Simulation summary

DFT-r2SCAN run on amorphous indium zinc oxide with an atomic In:Zn ratio of 1:2, Zn atom (neighbours O at 1.95, 1.97 and 2.04 Å; H at 1.71 Å; nearest metal Zn at 2.89 Å; 1.71 Å from the defect) at an O vacancy holding one H (charge -1; as H on metal; the missing O was bonded to 2 In and 2 Zn; nearest metals Zn at 1.9 Å, In at 2.1 Å, In at 2.3 Å, Zn at 2.7 Å and Zn at 3.2 Å) (remark: not checked against measurements; a learned potential made the glass; it may ionize in a larger cell; metals trap two of the electrons, and in HSE06 such forms are almost never as stable as charge +1; without the cell's charged background, about 0.2 eV higher per unit of positive charge; with the core hole its sign may differ) finished: Zn 1s BE shift (initial state only) vs. mean Zn BE of the defect-free film = 0.72 eV, change in the atom's initial-state Zn 1s binding energy on introducing the defect = 0.66 eV
DFT-r2SCAN run on amorphous gallium zinc oxide with an atomic Ga:Zn ratio of 1:5, Zn atom (bonded to 4 O; 3.52 Å from the defect) at an O vacancy holding one H (charge +1; as H on metal; the missing O was bonded to 1 Ga and 2 Zn; nearest metals Zn at 1.7 Å, Zn at 1.8 Å, Ga at 2.9 Å, Zn at 3.0 Å and Zn at 3.5 Å) (remark: not checked against measurements; a learned potential made the glass; without the cell's charged background, about 0.2 eV higher per unit of positive charge; with the core hole its sign may differ) finished: Zn 1s BE shift (initial state only) vs. mean Zn BE of the defect-free film = -0.33 eV, change in the atom's initial-state Zn 1s binding energy on introducing the defect = 0.08 eV